Simulation summary

With r2SCAN+rVV10, we obtain for PbSnO2 [Imma] a mean atomic volume of 19 A^3/atom. Calculations on tetragonal Mg2Rh5H11 [I-4m2, no. 119] with r²SCAN yield a mass density of 6.06 g/cm^3, a cohesion energy of 3.27 eV atom⁻¹ and a D(EF) of 0.245 per eV per atom. Calculations on orthorhombic LiGdSn2 [Cmcm, no. 63] with GGA-PBE yield a formation energy of -0.5 eV atom⁻¹. Calculations on tetragonal cobaltous fluoride (CoF2) [I-42d, no. 122] with r2SCAN+U yield a magnetic moment of 0.0 μ_B/atom. Calculations on alpha-BIBO with optB86b-vdW yield a formation energy of -2.3 eV atom⁻¹. Calculations on tetragonal NaBi(CO3)2 [P-42m, no. 111] with r²SCAN yield a computed Eg of 3.0 eV. With HSE, we obtain for trigonal Ba2IrVS6 [P-3m1, no. 164] a computed Eg of 0.7 eV. With r²SCAN, we obtain for monoclinic Li3Fe2O5 [C2/m, no. 12] a mean atomic volume of 8 A^3/atom. Calculations on Na4CoS4 [P-421c] with r²SCAN yield a mass density of 2.33 g/cm^3, a ΔE vs. competing phases of 118 meV per atom and a cohesion energy of 3.22 eV atom⁻¹. Calculations on monoclinic CaLa2MnO6 [P21/c, no. 14] with GGA-PBE yield a mean atomic volume of 13 A^3/atom. Calculations on rhombohedral BaNiSb2O6 [R3, no. 146] with r2SCAN+U yield a mass density of 6.61 g/cm^3 and a ΔE vs. competing phases of 120 meV per atom. Calculations on hexagonal RhPb [P-62m, no. 189] with r²SCAN yield a mass density of 12.24 g/cm^3, a ΔE vs. competing phases of -34 meV per atom, a cohesion energy of 4.28 eV atom⁻¹ and a D(EF) of 0.28 per eV per atom.